We ran rev-vdW-DF2 on HCN adsorbed on Si-terminated C49-TiSi2(021) (axes a < c < b) (remark: this method missed its lab check on binding energies) and found that its harmonic Gibbs free energy of adsorption at 10 Pa and 200 °C is -0.69 eV, its harmonic Gibbs free energy of adsorption at 10 Pa and 300 °C is -0.43 eV and its harmonic Gibbs free energy of adsorption at 10 Pa and 400 °C is -0.17 eV.